First-principles data

MgCd$_{4}$Te$_{5}$ [I$\bar{4}$] by r²SCAN with independent particles and G0W0's gap, at 589 nm => refractive-index anisotropy Δn at 589 nm (when below the direct energy gap) 0.001, n at 589 nm (for ħω < direct E$_{g}$) 2.78
VO [Pmmn] by r²SCAN+U with independent particles and r²SCAN+U's gap, at 589 nm => refractive-index anisotropy Δn at 589 nm (when below the direct energy gap) 0.148, n at 589 nm (for ħω < direct E$_{g}$) 2.56
CaMo2O4 [Fd-3m] by r²SCAN+U with independent particles and r²SCAN+U's gap, at 589 nm => refractive-index anisotropy Δn at 589 nm (when below the direct energy gap) 0.002, n at 589 nm (for ħω < direct E$_{g}$) 2.17
Rb$_{2}$AgRhBr$_{6}$ [P$\bar{3}$m1] by r²SCAN+rVV10 with independent particles and HSE06's gap, at 589 nm => refractive-index anisotropy Δn at 589 nm (when below the direct energy gap) 0.032, n at 589 nm (for ħω < direct E$_{g}$) 2.15
BaNd$_{2}$S$_{4}$ [Pnma] by r²SCAN with independent particles and HSE06's gap, at 589 nm (remark: 4f levels left out) => refractive-index anisotropy Δn at 589 nm (when below the direct energy gap) 0.026, n at 589 nm (for ħω < direct E$_{g}$) 2.54
Cu$_{3}$TaTeSe$_{2}$S [Cm] by r²SCAN+rVV10 with independent particles and HSE06's gap, at 589 nm => refractive-index anisotropy Δn at 589 nm (when below the direct energy gap) 0.156, n at 589 nm (for ħω < direct E$_{g}$) 3.01
Ga$_{2}$Al$_{4}$O$_{9}$ [C2/m] by r²SCAN with independent particles and HSE06's gap, at 589 nm => refractive-index anisotropy Δn at 589 nm (when below the direct energy gap) 0.016, n at 589 nm (for ħω < direct E$_{g}$) 1.75
phenacite-type Ge$_{3}$N$_{4}$ by r²SCAN with independent particles and HSE06's gap, at 589 nm => refractive-index anisotropy Δn at 589 nm (when below the direct energy gap) 0.027, n at 589 nm (for ħω < direct E$_{g}$) 2.13
cubic double perovskite Sr$_{2}$AlSbO$_{6}$ by r²SCAN with independent particles and HSE06's gap, at 589 nm => refractive-index anisotropy Δn at 589 nm (when below the direct energy gap) 0.000, n at 589 nm (for ħω < direct E$_{g}$) 1.88
Ca$_{2}$BiO$_{2}$(AsO$_{4}$) [Cmc2$_{1}$] by r²SCAN with independent particles and HSE06's gap, at 589 nm => refractive-index anisotropy Δn at 589 nm (when below the direct energy gap) 0.094, n at 589 nm (for ħω < direct E$_{g}$) 1.92
Bi$_{2}$(SO$_{4}$)$_{3}$ [C2/c] by r²SCAN with independent particles and HSE06's gap, at 589 nm => refractive-index anisotropy Δn at 589 nm (when below the direct energy gap) 0.059, n at 589 nm (for ħω < direct E$_{g}$) 1.77
SrCaYBiO$_{6}$ [P$\bar{1}$] by r²SCAN with independent particles and HSE06's gap, at 589 nm => refractive-index anisotropy Δn at 589 nm (when below the direct energy gap) 0.024, n at 589 nm (for ħω < direct E$_{g}$) 2.03
InGa2N3 [Cmc21] by r²SCAN with independent particles and G0W0's gap, at 589 nm => refractive-index anisotropy Δn at 589 nm (when below the direct energy gap) 0.019, n at 589 nm (for ħω < direct E$_{g}$) 2.49
CaO by r²SCAN with independent particles and HSE06's gap, at 589 nm => refractive-index anisotropy Δn at 589 nm (when below the direct energy gap) 0.000, n at 589 nm (for ħω < direct E$_{g}$) 1.84
K$_{2}$Cu$_{3}$Ge$_{5}$O$_{14}$ [P$\bar{1}$] by r²SCAN+U with independent particles and r²SCAN+U's gap, at 589 nm => refractive-index anisotropy Δn at 589 nm (when below the direct energy gap) 0.193, n at 589 nm (for ħω < direct E$_{g}$) 1.93
α-Bi2O2(SeO3) [Aem2] by r²SCAN with independent particles and HSE06's gap, at 589 nm => refractive-index anisotropy Δn at 589 nm (when below the direct energy gap) 0.077, n at 589 nm (for ħω < direct E$_{g}$) 2.18
MgZnS$_{2}$ [Pna2$_{1}$] by r²SCAN with independent particles and HSE06's gap, at 589 nm => refractive-index anisotropy Δn at 589 nm (when below the direct energy gap) 0.013, n at 589 nm (for ħω < direct E$_{g}$) 2.19
YAl$_{7}$N$_{8}$ [Cm] by r²SCAN with independent particles and HSE06's gap, at 589 nm => refractive-index anisotropy Δn at 589 nm (when below the direct energy gap) 0.014, n at 589 nm (for ħω < direct E$_{g}$) 2.13
ZrVO$_{4}$ [P2/c] by r²SCAN with independent particles and HSE06's gap, at 589 nm => refractive-index anisotropy Δn at 589 nm (when below the direct energy gap) 0.130, n at 589 nm (for ħω < direct E$_{g}$) 2.33
Mg$_{2}$ZnTe$_{3}$ [Cmc2$_{1}$] by r²SCAN with independent particles and HSE06's gap, at 589 nm => refractive-index anisotropy Δn at 589 nm (when below the direct energy gap) 0.029, n at 589 nm (for ħω < direct E$_{g}$) 2.58
CsRe$_{3}$O$_{6}$F$_{10}$ [P$\bar{1}$] by r²SCAN with independent particles and HSE06's gap, at 589 nm => refractive-index anisotropy Δn at 589 nm (when below the direct energy gap) 0.196, n at 589 nm (for ħω < direct E$_{g}$) 1.74
InAlN$_{2}$ [Pmc2$_{1}$] by r²SCAN+rVV10 with independent particles and HSE06's gap, at 589 nm => refractive-index anisotropy Δn at 589 nm (when below the direct energy gap) 0.050, n at 589 nm (for ħω < direct E$_{g}$) 2.37
garnet-type Sr$_{3}$Y$_{2}$Ge$_{3}$O$_{12}$ by r²SCAN with independent particles and HSE06's gap, at 589 nm => refractive-index anisotropy Δn at 589 nm (when below the direct energy gap) 0.000, n at 589 nm (for ħω < direct E$_{g}$) 1.80
Mg(N$_{3}$)$_{2}$ [Fddd] by r²SCAN with independent particles and HSE06's gap, at 589 nm => refractive-index anisotropy Δn at 589 nm (when below the direct energy gap) 0.634, n at 589 nm (for ħω < direct E$_{g}$) 1.63